Calculated properties

Compound	Case	Method	Remark	Surface stress component parallel to the 4.95 Å lattice vector (positive = tensile) [N/m]	Surface stress f_⊥ (perpendicular to the 4.95 Å cell edge, positive for tension) [N/m]	Absolute shear surface stress along the 4.95 Å lattice vector [N/m]
free-standing (001) slab of nonpolar orthorhombic (Pbcn) Hf0.5Zr0.5O2 with 6 cation layers	cations ordered in alternating Hf and Zr planes, 2 H2O added to each face of the 28 Å² surface cell, Miller indices for a 5.0 × 5.7 × 5.2 Å cell	r²SCAN+rVV10	not checked against measurements	0.02	0.20	0.02